{"compound": "Mg5CdO6", "space_group": "P2/m", "method": "RPBE", "reciprocal of the direction-averaged inverse hole effective mass [mₑ]": 1.166}
{"compound": "bismuth aluminum oxide BiAlO₃", "space_group": "No. 160", "method": "DFT-PBE", "reciprocal of the direction-averaged inverse hole effective mass [mₑ]": 1.405}
{"compound": "magnesium hafnium oxide Mg₃Hf₂O₇", "space_group": "No. 36", "method": "LAK", "remark": "doubtful", "reciprocal of the direction-averaged inverse hole effective mass [mₑ]": 1.111}
{"compound": "In5AlAs6", "space_group": "P-4m2", "system": "at 6 GPa", "method": "MS2", "reciprocal of the direction-averaged inverse hole effective mass [mₑ]": 0.120}